First-principles data

monoclinic La2SiO4(CN2) (space group #14) by r2SCAN shifted to the HSE06 gap => refractive index at 589 nm (at 48° from c) 1.86, refractive index at 589 nm (along b) 1.94, refractive index at 589 nm (at 32° from a) 2.04
cubic Ba3CaCu (space group #221) by DFT (r2SCAN) => wavelength (dip in reflectance) 440 nm, reflectance (dip in reflectance) 35 %
DyVB4 (space group Pbam) by DFT (r2SCAN) => permittivity at 633 nm (ε1) 5.7, permittivity at 633 nm (ε2) 17
monoclinic RbTlMgI4 (space group #11) by r2SCAN+rVV10 => field gradient Vzz (Mg) 0.29 ×10²¹ V/m², field gradient's asymmetry (Mg) 0.47, quadrupole coupling size (Mg) 1.40 MHz, highest NQR line (Mg) 0.403 MHz
trigonal Rb3EuV2O8 (space group #164) by DFT (r2SCAN) => field gradient Vzz (V) -1.90 ×10²¹ V/m², field gradient's asymmetry (V) 0.00, quadrupole coupling size (V) 2.39 MHz, highest NQR line (V) 0.512 MHz
Ti2TaZn2 (space group I4/mmm) by DFT (r2SCAN) => mean spins with what they induce (Ti) 0.60 μB
monoclinic Hf2Ti3TaN6 (space group #12) by DFT (r2SCAN) => states at the Fermi level per eV per atom of its element (Hf 5d) 0.32, states at the Fermi level per eV per atom of its element (Ti 3d) 0.97, states at the Fermi level per eV per atom of its element (Ta 5d) 0.65, states at the Fermi level per eV per atom of its element (N 2p) 0.12
orthorhombic ordered Hf2.5Ti2.5Sn3 (space group #38) by DFT (r2SCAN) => formation energy -0.5 eV per atom